Calculated properties

We ran ωB97M-V//r²SCAN+rVV10 on atomic N adsorbed on fluorinated rutile TiO2(110), with 5.2 terminal F and 5.2 bridging F per nm² (coverage 0.87 per nm²) (remark: not checked against measurements; depends on the slab's thickness; the surface is metastable, as it has a lower form) and found that its ΔE<sub>ads</sub> (negative means binding) is -0.18 eV and its energy of adsorption from half an isolated N<sub>2</sub> molecule is 4.83 eV.